Relaxed structures from a DFT study of a Ga dangling bond (backed by three As) near the interface of Al2O3 on In0.5Ga0.5As(110)

They can include metastable forms and reference structures, such as a clean host or a free molecule. Learned potentials proposed many of the starting structures, and made any amorphous part.

A reaction's end (Al60As54Ga30H4In24O90, charge +1, net moment 1 μB), relaxed in r2SCAN:
262
Lattice="11.849 0 0 0 12.4576 0 0.4713 -0.3127 30.4117" pbc="T T T"
As 1.626 4.112 0.141
As 1.608 8.22 0.184
As 7.345 8.276 0.171
As 1.605 12.414 0.316
As 7.815 4.167 0.44
Ga 3.069 6.174 0.485
Ga 9.062 1.925 0.652
Ga 8.888 6.481 0.668
Ga 8.917 10.054 0.721
Ga 2.709 10.282 0.834
As 7.712 12.3 0.794
Ga 2.723 2.074 0.867
H 8.513 12.311 2.081
In 0.196 4.108 2.354
In 0.256 8.203 2.434
In 6.096 4.141 2.489
In 6.037 8.187 2.455
In 0.14 12.333 2.501
As 10.464 2.01 2.649
As 4.431 2.092 2.618
As 4.412 6.137 2.578
As 10.42 6.185 2.566
As 4.383 10.229 2.623
As 10.419 10.219 2.646
In 5.819 12.373 2.686
As 1.667 4.07 4.576
As 7.636 4.054 4.62
Ga 9.007 6.136 4.633
As 1.721 8.171 4.618
As 7.602 8.188 4.585
As 1.704 12.349 4.63
Ga 3.037 2.006 4.688
Ga 8.973 1.967 4.663
Ga 3.101 6.104 4.655
Ga 3.046 10.26 4.707
Ga 8.963 10.261 4.655
As 7.575 12.349 4.668
As 10.335 1.938 6.743
In 6.036 4.018 6.71
In 11.928 4.021 6.665
As 4.428 6.082 6.733
As 10.337 6.097 6.721
In 6.023 8.16 6.686
In 11.931 8.172 6.658
As 10.337 10.255 6.707
In 11.941 12.33 6.695
As 4.41 1.958 6.755
As 4.432 10.245 6.752
In 6.01 12.339 6.769
As 1.669 8.151 8.75
Ga 3.019 1.937 8.81
Ga 8.981 1.921 8.832
As 1.647 4 8.783
As 7.62 3.99 8.813
Ga 3.029 6.069 8.767
Ga 8.976 6.074 8.797
As 7.618 8.149 8.777
Ga 3.038 10.224 8.794
Ga 8.975 10.232 8.767
As 1.674 12.305 8.793
As 7.614 12.309 8.841
As 4.423 6.035 10.808
In 6.01 8.113 10.845
In 11.925 8.131 10.826
As 4.429 10.195 10.847
As 10.32 10.214 10.837
As 4.382 1.905 10.892
As 10.318 1.894 10.948
In 6.006 3.954 10.88
In 11.925 3.968 10.891
As 10.326 6.046 10.887
In 5.981 12.303 10.892
In 11.938 12.285 10.879
Ga 8.866 10.222 12.83
Ga 3.092 6.019 12.863
Ga 8.92 6.008 12.932
As 1.72 8.092 12.869
Ga 3.102 10.162 12.917
As 1.74 12.237 12.939
Ga 3.065 1.89 12.993
Ga 8.919 1.878 13.021
As 1.706 3.959 12.962
As 7.545 3.95 13.021
As 7.575 8.097 12.951
As 7.509 12.29 13.027
In 11.821 8.078 14.801
As 10.275 10.155 14.797
In 11.892 12.191 14.91
As 4.368 6.027 14.978
As 10.317 5.958 14.968
As 4.422 10.134 15.033
As 4.4 1.901 15.146
As 10.435 1.861 15.052
In 12.011 3.962 15.076
In 6.015 8.057 15.064
In 6.002 3.949 15.166
In 6.003 12.256 15.23
Ga 2.58 6.326 16.655
Ga 2.709 9.919 16.79
Ga 8.988 10.052 16.869
Ga 2.801 1.962 17.032
As 1.651 12.215 16.992
As 7.934 3.702 17.068
Ga 9.029 5.915 17.072
As 1.052 8.152 17.09
As 7.913 12.276 17.096
As 7.586 7.951 17.204
As 1.506 4.167 17.326
Ga 9.716 1.784 17.434
O 3.573 6.691 18.245
H 3.476 9.508 18.208
O 10.382 10.034 18.263
H 7.197 3.806 18.387
O 10.887 2.895 18.509
O 3.423 1.498 18.907
O 9.986 5.572 18.877
O 10.466 0.569 18.983
O 4.998 4.153 19.115
Al 11.397 4.523 19.167
Al 11.031 11.414 19.157
Al 2.146 0.182 19.328
Al 3.839 5.411 19.401
Al 3.882 8.039 19.368
Al 7.088 8.522 19.63
O 5.289 9.147 19.555
O 8.095 9.964 19.647
Al 9.793 9.176 19.723
O 0.809 11.247 19.787
O 8.815 7.743 19.884
Al 11.206 1.892 20.003
Al 4.037 2.777 19.976
O 6.316 11.699 19.984
O 2.81 4.191 20.221
O 3.26 11.31 20.192
O 1.136 1.417 20.283
Al 9.015 6.103 20.268
O 2.303 8.412 20.295
Al 4.942 10.7 20.342
O 5.959 2.381 20.413
Al 6.262 4.104 20.373
O 0.697 5.739 20.39
O 4.569 6.688 20.416
O 7.364 5.472 20.511
Al 1.934 10.146 20.531
O 11.328 8.619 20.65
O 10.111 10.828 20.735
Al 6.346 0.762 20.778
O 10.964 3.658 20.784
Al 8.164 11.268 20.765
Al 0.816 7.451 20.865
O 8.086 0.603 21.089
O 6.757 8.026 21.397
Al 1.688 4.681 21.497
Al 5.919 6.436 21.56
O 10.691 1.225 21.678
O 3.575 2.217 21.66
Al 1.89 1.851 21.813
O 5.424 4.616 21.863
O 9.844 5.998 21.881
Al 11.229 10.024 21.958
O 5.255 0.46 22.066
O 5.03 10.258 22.094
Al 9.038 1.473 22.24
O 1.239 10.022 22.152
Al 10.22 4.271 22.272
O 7.792 10.564 22.383
O 1.17 3.268 22.528
O 8.762 3.202 22.617
Al 6.5 9.32 22.556
O 2.65 5.513 22.707
O 0.595 7.129 22.684
O 1.446 0.558 22.965
Al 4.838 2.027 22.996
Al 10.658 7.217 23.004
Al 11.499 0.479 23.064
O 5.2 6.685 23.142
O 10.451 8.947 23.153
Al 4.777 11.66 23.244
Al 4.353 5.104 23.33
O 11.066 11.3 23.288
O 8.966 0.496 23.712
O 11.156 4.453 23.738
Al 1.992 9.722 23.722
O 2.912 8.24 23.831
O 6.468 2.014 23.88
Al 1.985 6.683 23.912
O 4.299 3.481 24.031
Al 7.979 11.45 23.96
O 4.107 0.788 24.15
Al 7.605 3.353 24.121
O 3.243 10.941 24.139
O 6.165 8.804 24.183
O 6.277 11.741 24.185
Al 0.492 3.063 24.316
O 11.204 1.625 24.363
Al 4.55 7.718 24.4
Al 2.368 0.632 24.498
O 10.16 6.789 24.63
Al 10.735 10.09 24.586
O 6.922 4.808 24.65
O 3.633 6.085 24.906
O 0.715 9.735 24.906
O 8.88 10.318 24.947
O 2.089 2.306 24.96
Al 9.529 1.338 25.235
Al 6.012 0.705 25.289
Al 11.262 5.404 25.278
O 8.837 2.976 25.351
O 0.935 6.462 25.391
Al 3.719 2.87 25.579
O 12.116 3.903 25.876
Al 6.578 8.574 25.901
O 2.079 -0.14 26.044
O 7.741 0.512 25.956
Al 3.352 11.087 25.978
O 7.549 7.075 26.064
O 4.842 8.245 26.121
Al 9.299 7.098 26.163
O 5.028 1.865 26.336
Al 6.871 5.377 26.285
O 4.96 11.547 26.306
O 10.79 10.378 26.358
Al 3.805 5.678 26.644
O 3.013 4.056 26.744
O 10.221 5.71 26.768
O 2.54 9.773 26.823
Al 0.668 10.006 26.766
Al 9.007 10.16 26.784
O 10.112 1.477 26.882
O 7.157 9.887 26.923
O 5.397 5.508 27.082
Al 1.205 6.884 27.147
Al 9.008 3.116 27.157
Al 1.346 3.73 27.279
O 9.47 8.434 27.294
O 2.923 7.03 27.431
O 7.756 4.377 27.48
Al 3.76 8.63 27.513
O 12.166 8.339 27.584
Al 7.943 0.4 27.727
Al 5.78 10.801 27.697
Al 1.776 0.373 27.824
O 0.962 2.025 27.819
O 0.765 5.339 27.959
O 0.508 11.515 27.956
O 9.1 11.526 27.979
Al 4.973 1.278 28.091
O 6.303 -0.054 28.3
O 3.409 0.607 28.265
Al 11.104 1.912 28.254
O 8.054 2.054 28.259
O 10.424 3.564 28.32
Al 10.878 5.268 28.36
O 4.757 9.649 28.478
Al 10.685 8.306 28.632
Al 6.965 3.385 28.846
Al 10.741 11.533 28.803
O 5.439 2.647 29.016
O 10.522 6.659 29.362
O 10.706 0.763 29.514
O 10.592 9.863 29.503
H 4.611 5.869 29.75

A reaction's end (Al60As54Ga30H4In24O90, charge +1, net moment 1 μB), relaxed in r2SCAN:
262
Lattice="11.849 0 0 0 12.4576 0 0.4713 -0.3127 30.4117" pbc="T T T"
As 1.562 4.012 0.099
As 1.595 8.235 0.148
As 7.396 8.273 0.133
As 1.628 12.369 0.315
As 7.854 4.161 0.413
Ga 2.954 6.097 0.376
Ga 9.111 1.9 0.622
Ga 8.941 6.463 0.648
Ga 8.98 10.077 0.68
Ga 2.736 2.026 0.841
Ga 2.761 10.257 0.783
As 7.737 12.294 0.798
H 8.53 12.307 2.088
In 0.212 4.081 2.367
In 0.293 8.201 2.438
In 6.204 4.129 2.488
H 4.731 7.343 2.539
In 6.394 8.57 2.489
In 0.178 12.316 2.509
As 10.481 1.985 2.64
As 4.44 2.139 2.604
As 4.214 5.897 2.557
As 10.459 6.18 2.553
As 10.44 10.211 2.64
As 4.401 10.26 2.625
In 5.839 12.425 2.696
As 1.644 4.032 4.605
As 7.669 4.061 4.647
Ga 9.076 6.111 4.637
As 1.74 8.173 4.623
As 1.733 12.343 4.636
Ga 3.063 2 4.705
Ga 9.001 1.958 4.662
As 7.677 8.182 4.688
Ga 3.076 10.256 4.744
Ga 9.015 10.294 4.68
As 7.584 12.355 4.679
Ga 3.042 6.065 4.754
As 10.339 1.937 6.742
In 6.055 4.024 6.743
In 11.928 4.014 6.715
As 10.365 6.111 6.733
In 0.107 8.19 6.684
In 6.009 8.177 6.748
As 10.37 10.278 6.725
In 0.127 12.351 6.72
As 4.427 1.969 6.764
As 4.44 6.084 6.763
As 4.448 10.27 6.775
In 6.035 12.357 6.801
Ga 8.998 1.936 8.846
Ga 3.039 1.958 8.838
As 1.666 4.02 8.801
As 7.639 4.011 8.825
Ga 3.04 6.092 8.807
Ga 8.994 6.094 8.817
As 1.685 8.175 8.769
As 7.64 8.172 8.793
Ga 3.05 10.249 8.83
Ga 8.991 10.26 8.792
As 1.692 12.33 8.813
As 7.626 12.33 8.863
As 4.441 6.074 10.823
As 4.399 1.937 10.902
As 10.331 1.927 10.935
In 6.018 3.988 10.901
In 11.939 3.995 10.916
As 10.345 6.079 10.892
In 6.026 8.151 10.873
In 11.939 8.171 10.859
As 4.444 10.231 10.862
As 10.329 10.247 10.851
In 5.998 12.335 10.933
In 11.948 12.318 10.907
Ga 8.92 6.044 12.937
Ga 3.091 6.075 12.874
As 1.731 8.154 12.893
Ga 8.869 10.274 12.857
As 7.519 -0.121 13.048
Ga 3.083 1.921 13.02
Ga 8.94 1.913 13.021
As 1.736 4.004 12.961
As 7.552 3.985 13.02
As 7.586 8.137 12.965
Ga 3.13 10.22 12.955
As 1.748 12.278 12.955
In 11.798 8.152 14.81
As 10.248 10.215 14.834
In 11.869 12.243 14.915
As 10.45 1.934 15.006
As 10.329 6.013 14.952
As 4.351 6.077 14.979
As 4.484 10.239 15.044
As 4.434 1.917 15.144
In 12.011 4.004 15.052
In 5.997 8.113 15.074
In 5.982 4.008 15.164
In 6.163 -0.113 15.361
Ga 2.547 6.337 16.652
Ga 2.747 9.938 16.767
Ga 8.933 10.235 16.913
Ga 2.81 1.953 17.01
As 7.913 3.776 17.004
Ga 8.988 5.982 17.027
As 1.666 12.22 16.965
As 1.062 8.193 17.081
As 7.584 8.037 17.182
Ga 9.6 1.714 17.34
As 1.486 4.157 17.318
As 7.804 -0.073 17.432
O 3.55 6.678 18.241
H 3.485 9.507 18.201
H 7.167 3.877 18.321
O 10.364 10.014 18.27
O 10.78 2.843 18.456
O 9.967 5.56 18.837
O 3.415 1.479 18.894
O 10.491 0.513 18.99
O 4.982 4.134 19.099
Al 11.333 4.455 19.082
Al 11.02 11.372 19.179
Al 2.128 0.164 19.305
Al 3.819 5.388 19.383
Al 3.865 8.015 19.367
Al 7.072 8.495 19.618
O 5.267 9.114 19.576
Al 9.769 9.147 19.717
O 8.086 9.921 19.677
O 0.813 11.218 19.765
O 8.796 7.707 19.858
Al 11.174 1.853 19.95
Al 4.025 2.756 19.959
O 6.302 11.624 20.078
O 2.801 4.167 20.211
Al 9.008 6.073 20.237
O 3.252 11.296 20.209
O 1.118 1.402 20.254
Al 6.249 4.083 20.349
O 2.296 8.399 20.3
O 5.937 2.363 20.405
O 0.702 5.739 20.395
O 4.556 6.655 20.407
Al 4.913 10.653 20.374
O 7.354 5.446 20.501
Al 1.926 10.132 20.528
O 10.955 3.639 20.733
O 11.299 8.587 20.667
O 10.1 10.802 20.747
Al 8.124 11.257 20.747
Al 6.335 0.741 20.75
Al 0.806 7.437 20.859
O 8.068 0.593 21.092
O 6.752 8 21.395
Al 1.674 4.672 21.473
Al 5.914 6.412 21.543
O 3.56 2.195 21.645
O 10.68 1.226 21.669
Al 1.871 1.837 21.778
O 5.422 4.591 21.857
O 9.839 5.981 21.857
Al 11.205 10.004 21.959
O 5.264 0.461 22.073
O 1.217 10.01 22.146
O 5.009 10.229 22.133
Al 9.027 1.465 22.225
Al 10.228 4.254 22.227
O 7.783 10.545 22.389
O 1.159 3.253 22.507
O 8.761 3.2 22.606
Al 6.497 9.295 22.551
O 2.635 5.495 22.703
O 0.586 7.131 22.689
O 1.436 0.548 22.942
Al 11.488 0.468 23.041
Al 4.832 2.027 22.966
Al 10.644 7.208 22.977
O 5.188 6.67 23.124
O 10.438 8.936 23.172
Al 4.785 11.661 23.246
Al 4.34 5.09 23.307
O 11.056 11.292 23.294
O 8.951 0.493 23.707
O 11.15 4.438 23.706
Al 1.979 9.713 23.706
O 2.905 8.235 23.835
O 6.469 2.031 23.872
Al 1.974 6.677 23.889
Al 7.975 11.437 23.941
O 4.29 3.471 24.014
O 4.11 0.797 24.149
Al 7.613 3.369 24.103
O 3.216 10.955 24.123
O 6.172 8.78 24.184
O 6.277 11.749 24.207
O 11.199 1.612 24.348
Al 0.486 3.048 24.279
Al 4.549 7.703 24.387
Al 2.369 0.607 24.466
O 10.142 6.765 24.607
Al 10.73 10.087 24.59
O 6.904 4.799 24.672
O 2.076 2.283 24.948
O 3.641 6.073 24.9
O 0.712 9.735 24.907
O 8.876 10.327 24.958
Al 6.05 0.761 25.245
Al 9.533 1.339 25.214
Al 11.25 5.389 25.242
O 8.841 2.98 25.341
O 0.93 6.443 25.373
Al 3.713 2.835 25.547
O 12.105 3.891 25.842
Al 6.572 8.558 25.899
O 2.082 -0.149 26.027
O 7.739 0.541 25.959
Al 3.334 11.058 25.956
O 7.539 7.058 26.077
Al 9.291 7.079 26.141
O 4.838 8.229 26.117
O 5.033 1.851 26.33
Al 6.854 5.365 26.304
O 4.927 11.481 26.329
O 10.787 10.358 26.376
Al 3.812 5.658 26.628
O 3.022 4.034 26.718
O 10.224 5.701 26.75
O 2.533 9.751 26.822
Al 0.672 9.987 26.756
Al 8.994 10.143 26.782
O 10.113 1.468 26.867
O 7.151 9.861 26.938
Al 9.003 3.095 27.144
O 5.391 5.51 27.136
Al 1.209 6.858 27.117
Al 1.347 3.711 27.221
O 9.464 8.411 27.285
O 2.923 7.006 27.427
O 7.749 4.353 27.483
Al 3.757 8.611 27.505
O 12.172 8.313 27.569
Al 7.925 0.384 27.72
Al 5.761 10.769 27.705
Al 1.779 0.376 27.774
O 0.961 2.019 27.784
O 0.775 5.312 27.938
O 0.524 11.513 27.941
O 9.089 11.516 27.974
Al 4.969 1.259 28.076
Al 11.109 1.907 28.23
O 6.29 -0.079 28.3
O 3.392 0.626 28.277
O 8.065 2.032 28.271
O 10.418 3.553 28.31
Al 10.887 5.249 28.331
O 4.75 9.605 28.508
Al 10.693 8.287 28.602
Al 6.969 3.357 28.84
Al 10.747 11.526 28.75
O 5.444 2.621 29.019
O 10.533 6.638 29.347
O 10.721 0.751 29.491
O 10.61 9.854 29.469

A reaction's end (Al60As54Ga30H4In24O90, charge +1, net moment 1 μB), relaxed in HSE06:
262
Lattice="11.849 0 0 0 12.4576 0 0.4713 -0.3127 30.4117" pbc="T T T"
As 1.627 4.112 0.163
As 1.61 8.209 0.204
As 7.351 8.265 0.186
As 1.613 12.415 0.323
As 7.817 4.149 0.441
Ga 3.078 6.168 0.501
Ga 9.071 1.919 0.653
Ga 8.896 6.468 0.672
Ga 8.934 10.039 0.723
As 7.741 12.288 0.826
Ga 2.729 2.074 0.89
Ga 2.708 10.276 0.854
H 8.557 12.298 2.106
In 0.206 4.102 2.373
In 6.106 4.132 2.498
In 0.262 8.193 2.451
In 6.049 8.18 2.47
In 0.15 12.331 2.504
As 10.477 2.004 2.65
As 4.449 2.083 2.631
As 4.431 6.13 2.589
As 10.43 6.175 2.572
As 4.398 10.223 2.631
As 10.437 10.214 2.648
In 5.832 12.364 2.69
As 7.644 4.048 4.625
As 1.676 4.063 4.589
Ga 9.016 6.131 4.639
As 1.728 8.164 4.628
As 7.611 8.185 4.596
As 1.71 12.343 4.633
Ga 3.048 1.998 4.699
Ga 8.984 1.961 4.665
Ga 3.113 6.098 4.665
Ga 3.056 10.254 4.714
Ga 8.975 10.257 4.657
As 7.582 12.344 4.671
As 10.351 1.934 6.745
In 6.047 4.014 6.713
In 11.939 4.017 6.674
As 4.446 6.078 6.74
As 10.352 6.093 6.725
In 6.034 8.158 6.694
In 11.941 8.168 6.664
As 10.354 10.252 6.71
In 0.103 12.326 6.699
As 4.427 1.952 6.762
As 4.448 10.243 6.756
In 6.023 12.334 6.772
Ga 3.031 1.934 8.816
Ga 8.994 1.918 8.833
As 1.655 3.998 8.789
As 7.628 3.987 8.812
Ga 3.04 6.067 8.772
Ga 8.987 6.072 8.8
As 1.677 8.149 8.754
As 7.626 8.148 8.783
Ga 3.049 10.223 8.797
Ga 8.986 10.23 8.77
As 1.681 12.303 8.796
As 7.622 12.307 8.842
As 4.439 6.035 10.812
In 6.02 8.114 10.85
In 11.936 8.13 10.826
As 4.443 10.197 10.85
As 10.337 10.213 10.839
As 4.397 1.904 10.898
As 10.336 1.892 10.948
In 6.016 3.953 10.874
In 11.936 3.967 10.894
As 10.342 6.045 10.889
In 5.993 12.302 10.891
In 11.95 12.283 10.882
Ga 8.877 10.222 12.832
Ga 3.103 6.021 12.866
Ga 8.932 6.011 12.933
As 1.727 8.093 12.867
Ga 3.109 10.165 12.918
As 1.741 12.239 12.946
Ga 3.072 1.89 12.997
Ga 8.931 1.879 13.017
As 1.712 3.962 12.965
As 7.556 3.951 13.008
As 7.583 8.098 12.954
As 7.518 12.291 13.024
In 11.833 8.079 14.796
As 10.292 10.156 14.8
In 11.899 12.196 14.921
As 4.385 6.026 14.98
As 10.327 5.965 14.974
As 4.442 10.135 15.028
As 4.411 1.908 15.147
As 10.448 1.867 15.052
In 6.017 3.949 15.144
In 12.017 3.969 15.073
In 6.025 8.058 15.064
In 6.005 12.263 15.213
Ga 2.591 6.327 16.656
Ga 2.726 9.921 16.781
Ga 9 10.047 16.869
Ga 2.81 1.973 17.039
As 1.679 12.221 16.982
As 7.929 -0.174 17.065
As 7.926 3.71 17.054
Ga 9.026 5.923 17.075
As 1.064 8.159 17.081
As 7.587 7.963 17.211
As 1.5 4.171 17.327
Ga 9.714 1.797 17.426
H 3.486 9.509 18.215
H 7.144 3.809 18.346
O 3.573 6.692 18.252
O 10.373 10.038 18.277
O 10.872 2.9 18.515
O 3.415 1.507 18.915
O 9.973 5.574 18.883
O 10.467 0.573 18.979
O 4.99 4.154 19.126
Al 11.383 4.525 19.171
Al 11.018 11.417 19.172
Al 2.137 0.185 19.326
Al 3.835 5.415 19.409
Al 3.873 8.044 19.37
Al 7.078 8.528 19.639
O 5.28 9.152 19.566
Al 9.779 9.183 19.733
O 8.085 9.969 19.66
O 0.802 11.25 19.781
O 8.804 7.749 19.89
Al 11.201 1.894 20
Al 4.026 2.784 19.984
O 6.306 11.706 19.996
O 2.803 4.199 20.224
O 3.25 11.308 20.19
O 1.129 1.417 20.285
Al 9.003 6.109 20.272
O 2.291 8.414 20.29
Al 4.933 10.705 20.349
O 5.953 2.389 20.425
Al 6.247 4.112 20.386
O 0.689 5.746 20.392
O 4.562 6.694 20.417
O 7.353 5.473 20.516
Al 1.923 10.147 20.523
O 11.317 8.621 20.657
O 10.102 10.827 20.743
Al 6.337 0.769 20.789
O 10.959 3.661 20.785
Al 8.145 11.27 20.777
Al 0.807 7.456 20.867
O 8.075 0.604 21.099
O 6.747 8.031 21.404
Al 1.676 4.689 21.495
Al 5.906 6.443 21.562
O 10.682 1.23 21.673
O 3.564 2.224 21.663
Al 1.88 1.858 21.812
O 5.41 4.629 21.864
O 9.837 6 21.881
Al 11.226 10.022 21.961
O 5.238 0.467 22.068
O 1.235 10.022 22.146
O 5.022 10.268 22.101
Al 9.034 1.477 22.24
Al 10.215 4.274 22.27
O 7.78 10.569 22.394
O 1.162 3.275 22.523
O 8.759 3.203 22.619
Al 6.488 9.327 22.562
O 2.635 5.518 22.707
O 0.588 7.132 22.682
O 1.435 0.57 22.965
Al 4.826 2.033 22.997
Al 10.656 7.22 23.003
Al 11.489 0.484 23.058
O 5.186 6.686 23.142
O 10.454 8.949 23.162
Al 4.768 11.669 23.248
Al 4.335 5.11 23.325
O 11.067 11.303 23.285
O 8.965 0.501 23.71
O 11.153 4.455 23.732
Al 1.984 9.731 23.72
O 2.901 8.248 23.833
O 6.458 2.02 23.877
Al 1.978 6.69 23.91
O 4.292 3.488 24.027
Al 7.972 11.461 23.968
O 4.098 0.796 24.149
Al 7.601 3.352 24.122
O 3.228 10.957 24.136
O 6.154 8.799 24.183
O 6.27 11.752 24.181
Al 0.486 3.065 24.305
O 11.195 1.632 24.353
Al 4.538 7.72 24.397
Al 2.36 0.635 24.495
O 10.154 6.785 24.625
Al 10.736 10.099 24.586
O 6.927 4.805 24.654
O 3.618 6.089 24.898
O 0.712 9.751 24.905
O 8.885 10.335 24.945
O 2.082 2.309 24.953
Al 9.526 1.346 25.227
Al 6.004 0.715 25.281
Al 11.26 5.405 25.27
O 8.829 2.975 25.351
O 0.928 6.464 25.387
Al 3.712 2.869 25.57
O 7.733 0.514 25.942
O 12.113 3.905 25.862
Al 6.57 8.559 25.898
O 2.07 -0.132 26.041
Al 3.34 11.098 25.978
O 7.544 7.064 26.062
O 4.836 8.234 26.113
Al 9.292 7.09 26.154
O 5.015 1.862 26.329
Al 6.864 5.367 26.286
O 4.951 11.543 26.295
O 10.787 10.369 26.359
Al 3.796 5.681 26.634
O 3.006 4.057 26.733
O 10.215 5.705 26.755
O 2.535 9.777 26.815
Al 0.665 10.006 26.764
Al 9.003 10.153 26.775
O 10.106 1.475 26.871
O 7.154 9.877 26.907
O 5.385 5.505 27.068
Al 1.198 6.881 27.142
Al 8.998 3.109 27.154
Al 1.339 3.727 27.261
O 9.464 8.427 27.28
O 2.915 7.031 27.424
O 7.741 4.361 27.481
Al 3.754 8.63 27.499
O 12.164 8.337 27.579
Al 7.937 0.393 27.71
Al 5.777 10.794 27.675
Al 1.77 0.374 27.824
O 0.956 2.028 27.816
O 0.76 5.332 27.947
O 0.505 11.515 27.95
O 9.092 11.522 27.965
Al 4.966 1.263 28.078
Al 11.097 1.909 28.243
O 6.3 -0.065 28.282
O 3.404 0.593 28.258
O 8.056 2.04 28.255
O 10.417 3.562 28.308
Al 10.873 5.264 28.344
O 4.758 9.642 28.456
Al 10.678 8.301 28.618
Al 6.965 3.363 28.848
Al 10.733 11.528 28.785
O 5.443 2.624 29.006
O 10.517 6.653 29.344
O 10.7 0.758 29.497
O 10.582 9.858 29.486
H 4.62 5.866 29.759
